crystal	space group	case	functional	remark	result
the 180° domain wall on (21-30) in wurtzite GaN	-	an IDB* with a kink every 2½ cells, whose step moves those kinks, at +3% biaxial strain across the polar axis	PBEsol	not checked against measurements	domain wall energy 300.2 mJ/m²; activation energy per unit area for moving the entire domain wall one step 160.6 mJ/m²; change in polarization across the domain wall 246.4 μC/cm²
the gas-phase dissociation As(OMe)3⁺ → As(OMe)2⁺ + OCH3	-	-	ωB97M-V//ωB97X-D3(BJ)	not checked against measurements	ΔE_diss(0 K) 1.17 eV
monoclinic hafnium(IV) oxide	-	point defect Ni_Hf, charge -2, spin 1, about C1 symmetry, nucleus: O with 3 Hf at 2.10 to 2.19 Å and 1 Ni at 2.20 Å, 2.2 Å from the atom with the most spin	PBEsol on HSE06 geometries	-	isotropic hyperfine interaction with the oxygen-17 nucleus -17.5 MHz; anisotropic ¹⁷O hyperfine coupling constant b (A∥ = a + 2b) -4.04 MHz; quadrupolar coupling constant χ of oxygen-17 -1.54 MHz; spin density integrated over the atom's Voronoi cell 0.045 electrons
gas-phase ion-pair dissociation e⁻ + HfHCl2 → HfCl2⁺ + H⁻ + e⁻	-	-	ωB97M-V//ωB97X-D3(BJ)	not checked against measurements	thermochemical threshold at 0 K 9.82 eV
WSi2	I4/mmm	C11b structure, in tension along [001], other stresses relaxed	r²SCAN	-	lowest phonon frequency at 5% tensile strain (small-supercell wavevectors, translational modes excluded, negative if imaginary) 3.41 THz; lowest phonon frequency at 7.5% tensile strain (small-supercell wavevectors, translational modes excluded, negative if imaginary) 2.22 THz
2H-tungsten(IV) selenide	-	(H_i–H_i) defect complex, 2H polytype, at the measured lattice, charge 0, atom: W with 6 Se at 2.50 to 2.53 Å, 4.9 Å from the defect	r²SCAN	-	ground-state Bader charge of W 1.08 e; Bader charge difference Δq of W (defective minus pristine crystal) 0.00 e
amorphous SiO2 surface with an OH density of 4.1 nm⁻²	-	reaction [C4H10O3P]* + Ru(tmm)(CO)3 → [C4H10O3P]Ru(tmm)(CO)2* + CO (Ru(tmm)(CO)3 = tricarbonyl(trimethylenemethane)ruthenium) at a full inhibitor layer of butylphosphonic acid (bound by BuPO3H2 + OH* → PC4H10O3* + H2O; 3.4 per nm²), less one molecule per cell,, cell footprint 1.45 nm², gas pressure set to 10 Pa	transition-state theory on HSE06-D3(BJ)//r2SCAN+rVV10	not checked against measurements; an unconfirmed saddle; one patch of a glass that a learned potential made; the slab has a lower form; with estimated vibrations	Arrhenius activation energy Ea with the adsorbed state as initial state, T = 250 °C 1.68 eV; log10 k_fwd (k_fwd in s⁻¹, adsorbed reactant) at 250 °C -4.3; log10 of the reverse rate constant in s⁻¹ at 250 °C 7.8; lg of the reactive collision probability at the surface at 250 °C -16.1
the reaction (CH3)2NNH2* → N(CH3)2* + NH2* on W(110)	-	-	rev-vdW-DF2	this method missed its lab check	forward activation barrier from the adsorbed reactant 0.29 eV; apparent activation barrier, referenced to the gas-phase reactant -1.59 eV
InGaZnO4 in a low-density amorphous state at 5.53 g/cm³	-	In atom (bonded to 5 O; 3.69 Å from the defect) at interstitial H (charge +1; as a hydroxyl; nearest metals In at 2.6 Å, In at 2.6 Å, Zn at 2.8 Å, Ga at 3.0 Å and Ga at 3.0 Å)	LAK on r2SCAN geometries	such values missed their lab check, which had only other elements; a learned potential made the glass; the sign means little, as η is near 1	QCC C_Q for In-115 -253 MHz
gas-phase dissociative ionization e⁻ + tBuNH2 → tBu⁺ + NH2 + 2 e⁻	-	parent molecule: tert-butylamine	ωB97M-V//ωB97X-D3(BJ)	-	thermochemical threshold at 0 K 10.21 eV
In on As's site near the interface of Al2O3 on In-terminated InAs(001)	-	5.1 Å into the InAs from interface 1, the upper cation-terminated (001) face of InAs against Al2O3, at a site bonded to 4 In	TASK	one site in one model; one charge is only metastable; the same calculation in HSE06 missed its lab check	thermodynamic charge transition level ε(-1/-2) referenced to the InAs valence band maximum 0.87 eV
monoclinic gallium sesquioxide	-	point defect B_Ga, Ga(tet) site, q = 0, off-center B, N_def = 1e20 cm⁻³	r2SCAN + T-matrix and Boltzmann transport	this method missed its lab check	avg. phonon-defect scattering rate (ΔIFC only, f = 1.5 THz) 1.5 ns⁻¹; avg. phonon-defect scattering rate (ΔIFC only, f = 2 THz) 5.2 ns⁻¹; avg. phonon-defect scattering rate (ΔIFC only, f = 3 THz) 31 ns⁻¹; avg. phonon-defect scattering rate (ΔIFC only, f = 4 THz) 57 ns⁻¹; avg. phonon-defect scattering rate (ΔIFC only, f = 6 THz) 79 ns⁻¹